First-principles data

[r²SCAN+D4] Al2Te2ClI (space group Cm), neutral Cl vacancy, 36-atom cell, from the pure elements: E_form = 3.63 eV
[HSE06 hybrid DFT] In4NP2As (space group Pm), neutral In vacancy (site 1 of 4), 32-atom cell, from the pure elements (remark: doubtful: it includes the strain energy of another functional's geometry): E_form = 3.70 eV
[HSE06 hybrid DFT] Sr3Pd8Au (space group No. 12), neutral Sr vacancy defect (20-fold site), 36-atom cell, from the pure elements (remark: doubtful: it includes the strain energy of another functional's geometry): E_form = 4.47 eV
[SG4] YZr3Al8 (space group No. 160), neutral Al vacancy defect (site 4 of 4), 36-atom cell, from the pure elements (remark: doubtful: it includes the strain energy of another functional's geometry): E_form = 2.22 eV